Calculated properties

* Cr on W's site beside a vacancy of S in free-standing monolayer 2H-WS2: dielectric-dependent range-separated hybrid r²SCAN (remark: such values missed their lab check) trap level Et − Ev (0/+1) 0.30 eV, trap depth Ec − Et (0/+1) 2.63 eV, (+1/0) transition level referenced to vacuum -6.13 eV, trap level Et − Ev (-1/0) 1.43 eV, trap depth Ec − Et (-1/0) 1.50 eV, (0/-1) transition level referenced to vacuum -5.00 eV
* gas-phase ion-pair formation e⁻ + Si(OtBu)2 → Si(OtBu)⁺ + OtBu⁻ + e⁻: PBE0-D3(BJ)//ωB97X-D3(BJ) (remark: not checked against measurements) 0 K thermochemical threshold energy 8.89 eV
* amorphous-phase InGaZnO4, O atom (bonded to 1 In, 1 Ga and 1 Zn at 1.82 to 2.12 Å), defect-free, melt-quenched sample 8: LAK on r²SCAN geometries (remark: such values missed their lab check; a learned potential made the glass) ¹⁷O quadrupolar coupling constant C_Q 4.13 MHz
* Cl on the Si site at the (101) twin boundary in MnP-type NiSi, areal solute density 0.99 atoms/nm²: PBEsol (remark: not checked against measurements; a lower structure may exist) lowest segregation energy relative to the same kind of site in bulk NiSi (negative if bound) -0.51 eV